CuSbS3 (R-3), interstitial S, in the growth that favours it most by r2SCAN+rVV10 with HSE06 band edges (remark: further charges may be stable) => formation energy with Fermi level in mid gap 1.28 eV
Ge5Si11 (Cm), point defect In_Ge, site 2a at 0.87 0 0.06, in the growth that favours it most by r2SCAN with HSE06 band edges => formation energy with Fermi level in mid gap 0.99 eV
Ca4LaO(BO3)3 (Cm), point defect V_O, site 2a at 0.17 0 0.08, in the growth that favours it most by r2SCAN with HSE06 band edges => formation energy with Fermi level in mid gap 1.07 eV
Sr5Ge2N6 (C2/c), point defect Li_Sr, site 8f at 0.16 0.41 0.72, in equilibrium with the phases into which the crystal would decompose by r2SCAN with HSE06 band edges (remark: further charges may be stable) => formation energy with Fermi level in mid gap 1.54 eV
SrTiO3 (strontium titanium oxide) (P4mm), point defect O_i, in the growth that favours it most by r2SCAN with HSE06 band edges (remark: further charges may be stable; By its imaginary polar vibration the perfect crystal would distort at 0 K, and these numbers are for the undistorted form) => formation energy with Fermi level in mid gap 2.73 eV
tetragonal KBH4, point defect V_K, in equilibrium with the phases into which the crystal would decompose by r2SCAN with HSE06 band edges => formation energy with Fermi level in mid gap 3.38 eV
hexagonal CdTe, point defect Tb_Cd, in the growth that favours it most by r2SCAN+rVV10 with HSE06 band edges => formation energy with Fermi level in mid gap 0.86 eV
orthorhombic AgGaS2, point defect Sr_Ag, in the growth that favours it most by r2SCAN with HSE06 band edges => formation energy with Fermi level in mid gap 1.22 eV
ZnSnSb2 (zinc tin antimonide) (I-42d), point defect Sb_Sn, in the growth that favours it most by r2SCAN+rVV10 with HSE06 band edges => formation energy with Fermi level in mid gap 0.71 eV
Tb3Cu3Sb4 (terbium copper antimonide) (I-43d), point defect V_Tb, in the growth that favours it most by r2SCAN with HSE06 band edges => formation energy with Fermi level in mid gap 1.56 eV
LaPS (Pnma), point defect F_S, site 4c at 0.01 0.25 0.31, in the growth that favours it most by r2SCAN with HSE06 band edges (remark: further charges may be stable) => formation energy with Fermi level in mid gap 0.42 eV
Li2Pt(IO3)6 (P3), point defect Cl_O, site 3d at 0.22 0.12 0.22, in equilibrium with the phases into which the crystal would decompose by r2SCAN with HSE06 band edges (remark: further charges may be stable) => formation energy with Fermi level in mid gap 2.15 eV